Task: estimate the transition-state theory on r2SCAN+rVV10 result for the reaction Ru(EtCp)2 → C14H17Ru* + H* (by C-H scission, on the surface's metal atoms; Ru(EtCp)2 = bis(ethylcyclopentadienyl)ruthenium) at a full inhibitor layer of diethyl disulfide (bound by Et2S2 → 2 C2H5S*; 2.8 per nm²), less one molecule per cell, on clean (100) surface of TiN (at a gas pressure of 10 Pa, in a 1.78 nm² simulation cell) (remark: not checked against measurements; other bonds change too; with estimated vibrations).
Answer: log10 of the reverse rate constant in s⁻¹ at 250 °C 11.6

Q: What does transition-state theory on rev-vdW-DF2//r2SCAN+rVV10 give for the reaction C2F3O2* → C2F3O* + O* at a full inhibitor layer of CF3COOH (bound by CF3COOH → C2O2F3* + ½ H2; 6.3 per nm²) on bare Ru(0001) (1.57 nm² cell) (remark: r2SCAN+rVV10 missed its lab check on layers' densities and losses; the products may lie far above their lowest places; with estimated vibrations)?
A: The log10 of the reverse rate constant in s⁻¹ at 250 °C is 9.2.

Q: What does transition-state theory on optB88-vdW//r2SCAN+rVV10 give for the reaction [C4H9S]* + HfCl4 → Cl* + [C4H9S]HfCl3* at a full inhibitor layer of butanethiol (bound by BuSH + OH* → C4H9S* + H2O; 3.8 per nm²) on HfO₂(1̄11) (monoclinic, hydroxylated, terminal OH 2.3/nm², bridging OH 2.3/nm²) (at a gas pressure of 10 Pa, in a 1.31 nm² simulation cell) (remark: not checked against measurements; from a constrained structure, not a true saddle; in the adsorbed product the ligand only bridges to the surface; the top may be a constrained point on the way into the layer; the top of the way in, as none of the reaction's own was located; with estimated vibrations)?
A: The log10 of the reverse rate constant in s⁻¹ at 250 °C is 2.4.

Q: What does transition-state theory on rev-vdW-DF2//r2SCAN+rVV10 give for the reaction HfCp(OMe)3 → Hf(C5H5)(OMe)2* + OMe* (HfCp(OMe)3 = (cyclopentadienyl)trimethoxohafnium) at a full inhibitor layer of acetylacetone (enol) (bound by Hacac → C5H7O2* + ½ H2; 2.7 per nm²) on clean copper (111) surface (at a gas pressure of 10 Pa, in a 1.48 nm² simulation cell) (remark: not checked against measurements; a product has no bond to the surface, and might desorb; an unconfirmed saddle; the inhibitors move aside, over an unknown barrier; with estimated vibrations)?
A: The log10 of the reverse rate constant in s⁻¹ at 250 °C is 5.6.

Task: estimate the transition-state theory on rev-vdW-DF2//r2SCAN+rVV10 result for the reaction [C6H6N]* + HfCl4 → Cl* + [C6H6N]HfCl3* at a full inhibitor layer of aniline (bound by aniline → C6H6N* + ½ H2; 3.5 per nm²), less one molecule per cell, on W(110)-(2×1)-O (0.5 ML, threefold hollow sites) (at a gas pressure of 10 Pa, in a 1.70 nm² simulation cell) (remark: not checked against measurements; from a constrained structure, not a true saddle; other bonds change too; with estimated vibrations).
Answer: log10 of the reverse rate constant in s⁻¹ at 250 °C 1.5